Calculated properties

When NOBrF4 (space group I4cm) (at 1 GPa) is calculated with AK13 (remark: doubtful), the mean electron mass is 3.25 m_e.

When PbAg2S2 (space group I41/amd) is calculated with PBEsol, the mean electron mass is 0.20 m_e.

We ran LMBJ on tetragonal magnesium metaborate (space group I4/m, #87) and found that its mean electron mass is 0.61 m_e.

When tetragonal Hf4N2O5 (space group I4cm, #108) is calculated with WC, the mean electron mass is 0.81 m_e.

We ran AK13 on Ba2ScBiO6 (space group Fm-3m) and found that its mean electron mass is 0.52 m_e.

We ran PBEsol+D3(BJ) on C6H2Cl2O4 (space group P21/c) (at 3 GPa) and found that its mean electron mass is 2.03 m_e.

When triclinic IAtCl2 (space group P-1, #2) (P = 0.5 GPa) is calculated with rVV10 (remark: doubtful: the gap is so narrow that the bands may be inverted), the mean electron mass is 0.69 m_e.

We ran r2SCAN on rhombohedral Be2Zn3S3Te2 (space group R3m, #160) and found that its mean electron mass is 0.24 m_e.

When orthorhombic YTaN2O (space group Pmc2_1, #26) (P = 5 GPa) is calculated with SOGGA, the mean electron mass is 0.93 m_e.

We ran LDA on triclinic C6H12O6Re2S2 (space group P-1, #2) (P = 2 GPa) (remark: doubtful) and found that its mean electron mass is 2.66 m_e.

We ran PBEsol on trigonal MgPb2ZnTe4 (space group P3m1, #156) and found that its mean electron mass is 0.33 m_e.

When triclinic C3H6N8 (space group P-1, #2) (P = 1 GPa) is calculated with rVV10 (remark: doubtful), the mean electron mass is 4.32 m_e.

When orthorhombic aluminum sulfide (space group Imm2, #44) is calculated with PBEsol, the mean electron mass is 0.40 m_e.

When C9H6FNO3S (space group P-1) is calculated with PBEsol+D3, the mean electron mass is 3.12 m_e.

When C6H8Cl6Cu2N4 (space group P-1) is calculated with r2SCAN+D3(BJ) (remark: not the ground state; doubtful), the mean electron mass is 2.82 m_e.

We ran HSE06 on rhombohedral CaPb2Br6 (space group R-3m, #166) and found that its mean electron mass is 0.44 m_e.

When Mn2Cl2BrI (space group R3m) (+1% uniaxial strain along [0001]) is calculated with rev-vdW-DF2, the mean electron mass is 2.10 m_e.

When tetragonal ZrTiNi2Si2 (space group P-4m2, #115) is calculated with WC (remark: doubtful), the mean electron mass is 0.73 m_e.

We ran PBEsol on CaAu2SiSe4 (space group I222) (remark: doubtful: it relaxed to a cell whose proportions differ from the given one's by over 8%) and found that its mean electron mass is 0.25 m_e.

We ran r2SCAN+D3(BJ)-ATM on monoclinic Mg2Cd2TeSe3 (space group Cm, #8) and found that its mean electron mass is 0.17 m_e.

When monoclinic PbCd2SSe2 (space group Cm, #8) is calculated with optB86b-vdW, the mean electron mass is 0.42 m_e.

When C8H6Se2 (space group P21/c) is calculated with optB88-vdW (remark: doubtful: the result may have an error that comes from the set-up or the analysis), the mean electron mass is 6.57 m_e.

When NiPS3 (space group C2/m) (+3% uniaxial strain along [100], other dimensions held) is calculated with LDA (remark: doubtful: the gap is so narrow that the bands may be inverted), the mean electron mass is 1.25 m_e.

We ran r2SCAN on tetragonal manganese sulfide (space group P4_2/mnm, #136) (P = 10 GPa) (remark: doubtful: the gap is so narrow that the bands may be inverted) and found that its mean electron mass is 0.69 m_e.